compound	space group	functional	bulk modulus K [GPa]
BaCu2BiSb (barium copper bismuth antimonide)	P4/nmm	r2SCAN+rVV10	63
Ta3FeN (tantalum iron nitride)	Cmcm	r²SCAN	253
MgFeTiP3O12	R3c	r2SCAN+U	138
LaCo6Ge4	P-6m2	r²SCAN	120
Mg4In3 intermetallic	P6_3/m	r²SCAN	44
Sr6AlSb2 (strontium aluminum antimonide)	P-62m	r2SCAN+rVV10	29
ScRh4Ga3 intermetallic	R-3m	r²SCAN	195
Mg5Pd10Si16 (magnesium palladium silicide)	F-43m	r²SCAN	125
cesium enneachlorodithallate(III)	R-3c	r2SCAN+rVV10	18
Ba2Sr3CaMg2Si4O16	P3m1	r²SCAN	111
Hf3Co8Pd intermetallic	R3m	r²SCAN	181
Sc2Zn15Ga2 intermetallic	R-3m	r²SCAN	95
Nb3MoGa2C2 (niobium molybdenum gallium carbide)	P3m1	r²SCAN	193
FeWCl5 (iron tungsten chloride)	C2/c	r2SCAN+U+rVV10	21
LaCo2GaN	Cmcm	r²SCAN	121
SrCa3Ga4 intermetallic	P4/mmm	r²SCAN	40
RbCuC2 (rubidium copper carbide)	P4_2/mmc	r²SCAN	31
Y7ScO12 (yttrium scandium oxide)	C2/c	r²SCAN	151
CuAuSn2	P-3m1	r²SCAN	89
TaPdAu intermetallic	Imm2	r²SCAN	220
La3Ag2In4 intermetallic	C2/m	r²SCAN	59
Cu6VWSe8	F-43m	r²SCAN	37
Ca4RhAu2	R-3m	r²SCAN	47
Zr5GaBi3 intermetallic	P6_3/mcm	r²SCAN	109